Ni₂Ge (space group P6₃/mmc, hexagonal), Au_Ni center (14-fold site), 1 in every 24 substituted | MS-B86bl (remark: doubtful: it includes the strain energy of another functional's geometry) | substitution energy: 1.0 eV
SrPuO4 (space group R-3m), Nb substitutional on Pu, 1/4 substitution | PET-OMat-S (machine-learned potential) | substitution energy: 1.7 eV
ScZn₂Ga₂ (space group I4/mmm, tetragonal), Si_Ga center, 1 in every 10 substituted | r2SCAN+SOC (remark: doubtful: it includes the strain energy of another functional's geometry) | substitution energy: 0.2 eV
GaAlO3 (space group Cm), Cl substituting for O (site 1 of 9), 1 in 27 | r2SCAN+D4 (remark: doubtful: it includes the strain energy of another functional's geometry) | substitution energy: 8.7 eV
AgCuIn₄ (space group Fmmm, orthorhombic), Zn_Cu center, 1 in every 4 substituted | MACE-MPA-0 (machine-learned potential) | substitution energy: 0.1 eV
Rh₇Sn (space group Fm-3m, cubic), In_Sn center, 1 in every 4 substituted | DFT (PBEsol) (remark: doubtful) | substitution energy: 0.4 eV
Rh2Pt9Au (space group P4/mmm), Co substituting for Rh, 1 in 4 | DFT (PBEsol) | substitution energy: -0.2 eV
Bi₃Sb₃S₂Te₇ (space group P1, triclinic), Se_Te center (site 1 of 7), 1 in every 14 substituted | HSE06+D3(BJ) (remark: doubtful: it includes the strain energy of another functional's geometry) | substitution energy: -0.3 eV
YRhPtSi₂ (space group Cmme, orthorhombic), Zr_Y center, 1 in every 6 substituted | r2SCAN+SOC | substitution energy: 1.1 eV
Y₂Ni₃TiGe₄ (space group P-4m2, tetragonal), Mn_Ni center (8-fold site), 1 in every 12 substituted | DFT (PBEsol) (remark: doubtful) | substitution energy: 0.6 eV
ordered HfSSe₀.₇₅Te₀.₂₅ (space group P3m1, trigonal), As_S center (site 1 of 4), 1 in every 12 substituted | TPSS (remark: doubtful: it includes the strain energy of another functional's geometry) | substitution energy: 2.3 eV
Ca₂SnO₄ (space group Pbam, orthorhombic), Pb_Sn center, 1 in every 4 substituted | hybrid DFT (HSE06) | substitution energy: 2.7 eV
Zr3GeSi (space group C2/m), Sb substituting for Si, 1 in 6 | hybrid DFT (HSE06) | substitution energy: 0.5 eV
Sn₃S₃Se₂Te (space group P1, triclinic), Bi_Te center, 1 in every 4 substituted | HSE06+D3(BJ) | substitution energy: 1.0 eV
Mg₂VO₄ (space group Fd-3m, cubic), Li_V center, 1 in every 4 substituted | DFT-LDA (remark: doubtful: it includes the strain energy of another functional's geometry) | substitution energy: 2.3 eV
ordered SiS₁.₅Se₀.₅ (space group Cm, monoclinic), Cl_S center (site 2 of 3), 1 in every 24 substituted | PET-OMat-S+D3(BJ) (machine-learned potential) | substitution energy: 0.5 eV
BaSrPdAl (space group R3m), Ni substituting for Al, 1 in 7 | DFT (r2SCAN) | substitution energy: 0.8 eV
ordered Si₀.₅Ge₀.₁Sn₀.₄ (space group I-4m2, tetragonal), P_Si center (site 3 of 3), 1 in every 15 substituted | DFT (r2SCAN) | substitution energy: 0.3 eV
Ta₄CoP (space group I422, tetragonal), C_P center, 1 in every 4 substituted | r2SCAN-L (remark: doubtful: it includes the strain energy of another functional's geometry) | substitution energy: 2.7 eV
Pd₉Au₂Zn (space group P4/mmm, tetragonal), Cu_Pd center (site 1 of 4), 1 in every 18 substituted | DFT (PBEsol) | substitution energy: -0.1 eV
VPt₂Se₄Te₂ (space group C2/m, monoclinic), Bi_Te center, 1 in every 6 substituted | optB88-vdW (remark: doubtful: it includes the strain energy of another functional's geometry) | substitution energy: 0.1 eV
Sc₂S₃ (space group Fddd, orthorhombic), Sb_Sc center (site 1 of 2), 1 in every 16 substituted | DFT (PBEsol) | substitution energy: 4.6 eV
In3AlAs2Sb2 (space group Cm), Si substituting for Sb (site 1 of 4), 1 in 8 | PET-MAD-S 1.6 (machine-learned potential) | substitution energy: 1.0 eV
isoferroplatinum (FePt₃), Si_Fe center, 1 in every 8 substituted | TM (remark: not the ground state; doubtful: it includes the strain energy of another functional's geometry) | substitution energy: -0.6 eV